First-principles data

r2SCAN predicts that OsMo4Si3 (I4/mcm, No. 140) has a mass per unit volume of 9.72 g/cm³, a formation energy with respect to competing phases of 70 meV per atom, an E_coh per atom of 5.89 eV per atom and a N(E_F) of 0.86 per eV per atom. r2SCAN predicts that Ba2Ti2Fe2As4O (I4/mmm) has a mass per unit volume of 5.83 g/cm³, a formation energy with respect to competing phases of 5 meV per atom, an E_coh per atom of 4.66 eV per atom and a N(E_F) of 0.38 per eV per atom. r²SCAN+rVV10 predicts that AuRbH3 (I4/mmm, No. 139) has a mass per unit volume of 6.13 g/cm³, a formation energy with respect to competing phases of -2 meV per atom and an E_coh per atom of 2.57 eV per atom. r2SCAN gives CaGd2BeAl2Si2O12 (I41/acd) a mass per unit volume of 5.26 g/cm³, a formation energy with respect to competing phases of 101 meV per atom and an E_coh per atom of 6.52 eV per atom.